DFT results

ωB97M-V/SMD//B3LYP-D4 gives the intermediate in the aqueous cleavage of the Si-Br bond of Si(SiH3)3-Br (a cluster model of silicon after a halogen's etch) by F⁻ (6 further explicit waters, etchant at 1 mol/L, associative path; at this point: adduct) a Wiberg index of the scissile Si–Br bond to the leaving group of 0.26, an IAO charge on the central Si atom of 0.43 e, an IAO charge on the leaving Br of -0.69 e and a bond order (Wiberg) of the new Si–F linkage of 0.45.